At the r2SCAN+SOC level, intermetallic AuCuGaAl (Cmme) shows an electronic density of states near the Fermi level (within about 0.2 eV) of 0.257 states/eV per atom.
At the BEEF-vdW level, intermetallic Ca₂Pd₃ (Immm) shows an electronic density of states near the Fermi level (within about 0.2 eV) of 0.352 states/eV per atom.
At the optB86b-vdW level, intermetallic Ir₂AgZn₃ (Cmmm) shows an electronic density of states near the Fermi level (within about 0.2 eV) of 0.207 states/eV per atom.
According to hybrid DFT (HSE06), TaV3 (Fm-3m) has an electronic density of states near the Fermi level (within about 0.2 eV) of 1.314 states/eV per atom and a mean Fermi speed of 4.742 10⁵ m/s.
At the hybrid DFT (HSE06) level, intermetallic MgZn₆In (P6̄m2) (fixed MgCu₆In cell) shows an electronic density of states near the Fermi level (within about 0.2 eV) of 0.245 states/eV per atom.
According to r2SCAN+rVV10, Ti2Al (I4/mcm) has an electronic density of states near the Fermi level (within about 0.2 eV) of 1.040 states/eV per atom.
According to DFT (r2SCAN), ZrAgAu4 (F-43m) has an electronic density of states near the Fermi level (within about 0.2 eV) of 0.602 states/eV per atom.
At the r2SCAN+SOC level, intermetallic NbRu₂ (I4/mmm) shows an electronic density of states near the Fermi level (within about 0.2 eV) of 0.757 states/eV per atom and a mean Fermi speed of 4.493 10⁵ m/s.
According to HSE12, Hf3VAl2C2 (P3m1) (remark: doubtful: the average over energy may be far from the value at the Fermi level itself, and can even change the other way) has an electronic density of states near the Fermi level (within about 0.2 eV) of 0.252 states/eV per atom.
According to mBEEF, intermetallic CoNi₂ (I4/mmm) (under biaxial strain of +0.5% in the (001) plane) has an electronic density of states near the Fermi level (within about 0.2 eV) of 0.742 states/eV per atom, a mean Fermi speed of 4.023 10⁵ m/s, a spin polarization near EF of -59.34 %, a largest single-site spin moment (m_max) of 1.920 μ_B, a total energy per atom referenced to zero strain of 0.656 meV per atom and a mean in-plane stress (negative in compression) of 1.632 GPa.
According to SOGGA, intermetallic NiCu₂Sn₂ (P6̄m2) (fixed PdCu₂Sn₂ cell) has an electronic density of states near the Fermi level (within about 0.2 eV) of 0.319 states/eV per atom.
In the lab, unstrained CrN (orthorhombic, Pnma) shows an ordered moment of 2.4 μB (for Cr). According to DFT-PBEsol, CrN (P-6m2) (on the lattice of MoN) has an electronic density of states near the Fermi level (within about 0.2 eV) of 0.884 states/eV per atom, a mean Fermi speed of 2.736 10⁵ m/s, a spin polarization near EF of -7.49 % and a largest single-site spin moment (m_max) of 0.294 μ_B.
At the DFT-PBEsol level, intermetallic Ti₃HfIn₂ (P4/mmm) shows an electronic density of states near the Fermi level (within about 0.2 eV) of 0.954 states/eV per atom, a Hill shear modulus of 59.07 GPa, an isotropic Young's modulus in the Voigt–Reuss–Hill (VRH) scheme of 150.1 GPa, a C11 of 203.8 GPa, a C12 of 38.65 GPa and a C13 of 87.01 GPa.
According to hybrid DFT (HSE06), Ni2PdS4 (Cmmm) (at 6 GPa) has an electronic density of states near the Fermi level (within about 0.2 eV) of 0.378 states/eV per atom.
At the HISS level, Ba₂IrZnN (barium iridium zinc nitride) (P4/mmm) shows an electronic density of states near the Fermi level (within about 0.2 eV) of 0.406 states/eV per atom.
At the DFT (r2SCAN) level, ZrPb₂CGe₂ (I4̄m2) shows an electronic density of states near the Fermi level (within about 0.2 eV) of 0.345 states/eV per atom.
At the DFT (r2SCAN) level, intermetallic Zr₂RuIn (P4/mmm) shows an electronic density of states near the Fermi level (within about 0.2 eV) of 0.751 states/eV per atom and a mean Fermi speed of 2.894 10⁵ m/s.
At the DFT-PBEsol level, Zr8CN (Fm-3m) shows an electronic density of states near the Fermi level (within about 0.2 eV) of 0.958 states/eV per atom, a Hill shear modulus of 71.35 GPa, an isotropic Young's modulus in the Voigt–Reuss–Hill (VRH) scheme of 182.9 GPa, a C11 of 223.8 GPa, a C12 of 97.77 GPa and a C44 of 77.50 GPa.
According to DFT-PBEsol, intermetallic Zr₂AuGa (Pmmm) has an electronic density of states near the Fermi level (within about 0.2 eV) of 0.856 states/eV per atom, a mean Fermi speed of 3.772 10⁵ m/s, a Hill shear modulus of 43.08 GPa, an isotropic Young's modulus in the Voigt–Reuss–Hill (VRH) scheme of 116.5 GPa, a direction-averaged Drude plasma frequency of 4.941 eV and a product of resistivity and electron mean free path, averaged over directions of 9.656 10⁻¹⁶ Ω m².
At the DFT (LDA) level, AgCu2Sn (Amm2) shows an electronic density of states near the Fermi level (within about 0.2 eV) of 0.263 states/eV per atom.
According to hybrid DFT (HSE06), ZrCu2Ga (Fm-3m) (-0.75% uniaxial strain along [111]) has an electronic density of states near the Fermi level (within about 0.2 eV) of 0.238 states/eV per atom, a mean Fermi speed of 9.252 10⁵ m/s, a total energy per atom referenced to zero strain of 0.443 meV per atom and a uniaxial tensile stress (negative in compression) of -1.310 GPa.
According to DFT-PBEsol, LaScPS (R3m) has an electronic density of states near the Fermi level (within about 0.2 eV) of 0.356 states/eV per atom, a mean Fermi speed of 6.356 10⁵ m/s, a Hill shear modulus of 52.84 GPa, an isotropic Young's modulus in the Voigt–Reuss–Hill (VRH) scheme of 132.9 GPa, a C11 of 153.7 GPa and a C12 of 46.96 GPa.
According to rev-vdW-DF2, intermetallic Pd₇In (I4/mmm) (+3% [100] uniaxial strain) has an electronic density of states near the Fermi level (within about 0.2 eV) of 1.276 states/eV per atom.
At the hybrid DFT (HSE06) level, intermetallic La₂NiSn₃ (Pmm2) (fixed La₂NiGe₃ cell) shows an electronic density of states near the Fermi level (within about 0.2 eV) of 0.311 states/eV per atom.